Simulation summary

DFT (LDA) gives Ba2ScPaO6 in C2/m a net magnetization of 0.00 Bohr magnetons per atom.
r2SCANh gives Ag3AsS4 in Pmn21 a net magnetization of 0.00 Bohr magnetons per atom.
DFT-r2SCAN predicts that Sn$_{27}$O$_{52}$ in P2/m has a mass density of 6.47 g/cm3, a signed distance to the hull of all other phases (positive above) of 22 meV/atom and an E$_{coh}$ of 4.81 eV per atom.
r2SCAN+rVV10 gives Cs$_4$ZnBeSn$_2$Te$_8$ in Cc an average volume per atom of 39.8 Å3/atom.
r2SCAN+DMFT at 600 K with a fixed double counting predicts that Mg$_2$MnCu$_3$Bi$_3$ in Imm2 (double counting: fixed, bands: r2scan, kelvin: 600) has a resistivity change with the assumed scattering rate scaled by 0.1 of 19 %, a DMFT-calculated S²/ρ in the PM phase at 600 K of 8.9 μW/(cm K²) and a κ$_e$(600 K) from paramagnetic DMFT of 8.1 W/m-K.
DFT-HSE06 predicts that Cu3PO4 in P-3m1 has a calculated minimum direct band gap of 2.40 eV.
linear response in r2SCAN gives BaAlGe$_3$ in I4mm (spin-orbit: if heavy) a r2SCAN e-ph coupling parameter λ (incl. SOC correction, if any) of 0.58.
DFT-r2SCAN predicts that the (11-20) surface of Tl2MgNiAl10F36 in P3m1 has a surface energy per unit area of 0.83 J m-2.